First-principles data

[r2SCAN] D022 titanium trialuminide, lithium on the aluminum site (site 1 of 2), on 1 of 27 sublattice sites: density of states within about 0.4 eV of the Fermi level = 0.489 states/eV per atom
[HISS] 6R-tantalum disulfide, cerium on the tantalum site (site 2 of 2), on 1 of 8 sublattice sites: density of states within about 0.4 eV of the Fermi level = 0.438 states/eV per atom
[r²SCAN+SOC] rhombohedral SrNiSi₂ in R3m: density of states within about 0.4 eV of the Fermi level = 0.319 states/eV per atom
[PBEsol] tetragonal MgY₂Sn₉ in P4/mmm: density of states within about 0.4 eV of the Fermi level = 0.467 states/eV per atom